Calculated properties

Q: What does r2SCAN give for BrCsI2 (space group Pnma)?
A: The high-frequency dielectric constant is 4.10.

Task: estimate the r2SCAN result for O8P2RbTa (space group C2/m).
Answer: high-frequency dielectric constant 2.84

Q: What does r2SCAN give for As8Ge7Se8Si (space group Fdd2)?
A: The high-frequency dielectric constant is 8.60.

Q: What does r2SCAN give for TlPbTeI (space group Cmc21)?
A: The high-frequency dielectric constant is 11.60.